Computed values

r2SCAN meta-GGA run on a-In–Ga–Zn–O with cation ratio In:Ga:Zn = 4:2:3, Ga atom (neighbours O at 1.84, 1.86 and 1.89 Å; H at 1.52 Å; nearest metal In at 3.05 Å; 1.52 Å from the defect) at an O vacancy with one H 2.2 Å away (charge -1; as H on metal; the missing O was bonded to 2 In and 2 Ga; the metals nearest to the vacant site are In at 1.5 Å, Zn at 1.7 Å, In at 2.3 Å, Ga at 2.8 Å and Ga at 3.7 Å) (remark: such values missed their lab check; a learned potential made the glass; metals trap two of the electrons, and in HSE06 such forms are almost never as stable as charge +1) finished: ⁷¹Ga QCC (C_Q) = -25.9 MHz, quadrupolar asymmetry = 0.36
HSE06 on r2SCAN geometries run on a-In–Ga–Zn–O with cation ratio In:Ga:Zn = 2:1:2, In atom (bonded to 4 O at 2.00 to 2.10 Å) (the higher in coupling of 2 such), defect-free quenched configuration #6 (remark: such values missed their lab check, which had only other elements; a learned potential made the glass) finished: ¹¹⁵In quadrupole coupling C_Q (eQV_zz/h) = 258 MHz
PBEsol with spin-orbit coupling run on a CuInP2S6-type monolayer of AgAlP2S6, relaxed from a polar start, dipole pointing up (remark: not checked against measurements; it has no polar well) finished: valence band maximum relative to the vacuum above (at M) = -5.767 eV, E_C(Γ) − E_vac,top = -3.738 eV
r2SCAN+rVV10 run on Si3N4 (amorphous, surface F: 4.3 nm⁻², surface NH: 4.3 nm⁻²), etch step (*N)SiF3 + HF(g) + H2O(g) → *NH + H2O(g) + SiF4(g) (HF breaking the last Si-N back bond, with H2O as the proton's relay; once the site has reacted with 2 HF), at the Si atom initially coordinated to three F at 1.57, 1.57 and 1.58 Å and one N at 1.68 Å, breaking the 1.68 Å bond, 1.16 nm² supercell (remark: one patch of a glass that a learned potential made; one site of one small amorphous model; the reference surface relaxed to a lower form; the surface is metastable, as it has a lower form) finished: ΔZPE‡ (relative to the adsorbed state) = 0.00 eV, ZPE correction to the transition-state energy relative to the separated reactants = 0.16 eV, ZPE correction to the coadsorption energy of both molecules before reaction = 0.17 eV
LAK on r2SCAN geometries run on amorphous In-Ga oxide (In:Ga = 2:1), H atom (neighbours Ga at 1.69 Å (which has 4 O), In at 2.19 Å (5 O); nearest O at 2.38 and 2.42 Å) at interstitial H (charge -1; as H on metal; nearest metals Ga at 1.7 Å, In at 2.2 Å, In at 2.8 Å, Ga at 2.9 Å and Ga at 3.1 Å) (remark: such values missed their lab check, which had only other elements; a learned potential made the glass; the structure isn't a minimum in HSE06; usually not the lowest form at this charge) finished: ²H quadrupole coupling C_Q (eQV_zz/h) = 0.062 MHz, quadrupolar asymmetry = 0.16
PBEsol ΔSCF on r2SCAN+rVV10 geometries run on amorphous SiO2 bearing 2.1 trimethylsiloxy (OSiMe3) groups and 2.1 OH per nm², C atom (in C6H10; bonded to 2 H and 2 C; one of 2 alike) of reacted 3-hexyne (turned into C7H13 (with CH3 from the slab, on Si)), at a coverage of 0.69/nm² (remark: its lab check passed, but had no case like this; one small patch, and a learned potential made the glass; the surface is metastable, as it has a lower form; other products may be lower) finished: C 1s BE (vs. E_vac of the adsorbate-free surface, one-point calibration to experiment) = 289.58 eV
B2GP-PLYP-D3(BJ)//ωB97X-D3(BJ) run on gas-phase dissociative electron attachment e⁻ + BMe2(acac) → BMe(acac)⁻ + CH3, acac: acetylacetonato (remark: not checked against measurements) finished: thermochemical threshold at 0 K = 2.28 eV
HSE06 hybrid DFT run on monoclinic hafnium oxide (P21/c), O-site S neighboring O-site S, charge -1, spin 1/2, on the O site with 3 Hf at a mean 2.08 Å and the O site with 3 Hf at a mean 2.08 Å, about C1 symmetry, nucleus: Hf with 7 O at 2.07 to 2.29 Å, 3.09 Å from the atom with the most spin (remark: hardly checked against measurements for such a metal; the orbital term is left out, and may be large; the isotropic part lacks core polarization) finished: isotropic hyperfine coupling constant of ¹⁷⁷Hf = -12.9 MHz, ¹⁷⁷Hf anisotropic hyperfine parameter b (A∥ = a + 2b) = 5.95 MHz
HSE06 hybrid DFT run on an N vacancy with added O near the interface of Si3N4 on the polar faces of GaN, 1.4 Å into the GaN from interface 1, the Ga face, (0001), of GaN against Si3N4 (remark: one site in one model) finished: total spin magnetisation in charge state -1 = 0.00 Bohr magnetons, minimum bond length at the O atom (O–Ga bond), charge state -1 = 1.860 Å, atomic charge of O in the intrinsic atomic orbital basis, charge state -1 = -0.75 e
ωB97M-V//r2SCAN+rVV10 run on (111) face of β-PbF2, reaction Pb(NH3)* + NH3(g) → Pb(NH3)2* at a top Pb atom (originally bonded to 7 F), simulation cell with a 1.35 nm² cross-section parallel to the surface (remark: not checked against measurements; a state may be metastable) finished: reaction energy of the ligand's uptake = -0.31 eV
r2SCAN+rVV10 run on WO3 in non-crystalline form, reaction W-O + H2O → W-OH + H-O of one molecule with one W-O bond, one bond selected for low E_TS, r = 1.76 Å, CN(attacked W) = 5 O, CN(leaving O) = 2 W, θ(W–O–W) = 126° (remark: this method missed its lab check on reaction energies; a learned potential made the glass; other bonds change too; its cells are open ones, with large voids; the search is unsure in glasses with a metal) finished: ΔG_r (T = 25 °C, p_i = 1 bar for every gas) = -0.64 eV, ΔG_r (T = 400 °C, p_i = 1 bar for every gas) = -0.02 eV, ΔG_r (T = 900 °C, p_i = 1 bar for every gas) = 0.76 eV
RPBE run on Mn at the Mo(110)/Ti(0001) coincidence interface, areal solute density 1/1.05 nm⁻², commensurate 15:14 surface cells, θ = 0.4°, ε(Ti) = 1.4%, -0.6% (remark: the same calculation in r2SCAN missed its lab check; an idealized interface, with no sites tried inside the Ti; the partner has distorted; the host has moments that may be an artifact) finished: solute-induced change in the work of separation per solute atom in the Rice-Wang model, solute on the Mo side after fracture (negative = embrittling) = 0.80 eV
ωB97M-V/SMD//B3LYP-D4 run on Si–O bond cleavage in Si(OSiH3)(OH)2-OH (a cluster model of SiO2) by aqueous F⁻ in the presence of NH4⁺, microsolvated by 3 additional H2O, c(preassociated etchant) = 1 mol/L, associative path (remark: this method missed its lab check) finished: electronic energy of the reactant complex relative to the isolated reactants = -61.1 kJ/mol, electronic energy of the first saddle point (Si–F bond formation) measured from the separated reactants = -31.8 kJ/mol, electronic energy ΔE of the first intermediate (an adduct) with the separated reactants as zero = -57.8 kJ/mol, ΔE(TS2, 2 H transfers) relative to separated reactants = -5.7 kJ/mol, electronic energy of the second intermediate (adduct) relative to the isolated reactants = -20.8 kJ/mol, ΔE_el(TS3, Si–O cleavage + H transfer) vs. separated reactants = -11.4 kJ/mol
r2SCAN+rVV10 run on supported Ni_3 cluster on θ-TaN(0001) terminated by a complete NH layer at the next N positions, best structure from the search, no reaction with the substrate (remark: this method missed its lab check; rests on an intact structure that is metastable against reacting with the surface; the program warned about an electronic state; the slab's magnetism may be an artefact; an idealized termination) finished: island binding energy per atom with respect to well-separated adatoms (> 0 if bound) = 0.52 eV, energy per atom relative to the bulk metal = 1.68 eV, average energy per atom needed to remove all atoms of the cluster from the surface to vacuum as free atoms = 3.16 eV
HSE06-D3(BJ)//r2SCAN+rVV10 run on GaF3 (bulk) (R-3c), etch reaction GaF3(s) + Htfac(g) → GaF2(tfac)(g) + HF(g) (tfac = trifluoroacetylacetonate) (remark: only r2SCAN+rVV10 has a lab check's verdict) finished: energy of the overall reaction per atom removed = 1.62 eV
r2SCAN on HSE06 geometries run on gallium arsenide, Ga-site W, charge 0, spin 1/2, about D2d symmetry, nucleus: Ga with 4 As at 2.45 to 2.46 Å, 8.02 Å from the atom with the most spin, mean of 4 alike (remark: the ground state is unsure; the isotropic part lacks core polarization; in a test radical the isotropic part was over 25% off the all-electron value) finished: ⁶⁹Ga isotropic hyperfine coupling = 7.71 MHz, ⁶⁹Ga anisotropic hyperfine parameter b (A∥ = a + 2b) = 0.53 MHz